Calculated properties

formula	symmetry	case	theory	remark	result
Ge6SnSi3C6	Pm	+2% biaxial strain in the (001) plane, other dimensions held	GGA-PBEsol	doubtful: two programs disagree under PBEsol	strain energy per atom 12.26 meV per atom
orthorhombic CsUZrTe₅	Pmma, no. 51	[001], [010] shear strain component = +1.5%	HSE	-	density of electronic states g(E) within roughly 0.4 eV on either side of the Fermi level 0.234 states/eV per atom; spin polarization near the Fermi level 9.57 %; highest spin moment of any atom 1.996 μB
orthorhombic CaVS₃	Pnma, no. 62	-	GGA-PBEsol	-	density of electronic states g(E) within roughly 0.4 eV on either side of the Fermi level 0.539 states/eV per atom; spin polarization near the Fermi level 71.37 %; highest spin moment of any atom 0.924 μB
hexagonal NbS₂	P-6m2, no. 187	-	vdW-DF	-	density of electronic states g(E) within roughly 0.4 eV on either side of the Fermi level 0.721 states/eV per atom
orthorhombic BaLa₂Hg₄	Immm, no. 71	-	r²SCAN	doubtful	unit-cell edge length c 21.40 Å
tetragonal VCu₇Ge₂	I4/mmm, no. 139	-	GGA-PBEsol	-	crystallographic density Dx 7.748 g/cm^3; average nearest-neighbour interatomic distance 2.463 Å; a-axis lattice constant 3.763 Å; unit-cell edge length c 19.41 Å; average first-shell bond length around the Cu site 2.578 Å
RaMoF6	R-3m	-1% biaxial strain in the (11-20) plane	HSE	-	computed band gap 2.30 eV
orthorhombic MgTiCdGa	Pmmm, no. 47	biaxially strained by -1% in the (010) plane	LAK	-	reflectivity R(λ = 589 nm) 47.96 %; index of refraction at 589 nm 3.305; extinction coefficient κ (λ = 589 nm) 2.621; index of refraction at 193 nm 0.808; extinction coefficient κ (λ = 193 nm) 2.626
trigonal WNb₂S₄Se₂	P3m1, no. 156	-	BEEF-vdW	-	average volume per atom 21.9 A^3/atom
Al4GaAs5	I-4	-	GGA-PBEsol	-	formation enthalpy -0.41 eV/atom
tetragonal Pb₅S₂SeTe₂	I4mm, no. 107	biaxially strained by +1.6% in the (110) plane	r²SCAN	-	computed band gap 0.84 eV
orthorhombic CS₂	Pbcn, no. 60	external pressure of 1 GPa	EV93	doubtful	electron effective mass m* 1.43 m_e
tetragonal CsK₂RhO₂	I4/mmm, no. 139	biaxially strained by +3% in the (001) plane	HSE	-	a-axis lattice constant 5.549 Å; unit-cell edge length c 9.738 Å; crystallographic density Dx 3.832 g/cm^3; average nearest-neighbour interatomic distance 2.380 Å; shortest Cs–X distance (X in the first shell) 2.993 Å; longest Cs bond length in the first coordination shell 2.993 Å
monoclinic Pt₄Zr₄CN	C2/m, no. 12	-	PET-OMat-S (machine-learned potential)	-	average volume per atom 18.3 A^3/atom
tetragonal SnGeSe₄	P-42c, no. 112	-	GGA-PBEsol	-	compression modulus 22 GPa
Cd3Ga3Si2SbO14	P321	-	SevenNet-0 (machine-learned potential)	without LO-TO splitting	top zone-centre optical mode 936 1/cm